Calculated properties

Q: What does LDA give for Ca2CdAsBi (Cmc21) (remark: doubtful: the gap is so narrow that the bands may be inverted)?
A: The hole mass (harmonic mean over directions) is 0.182 m_e.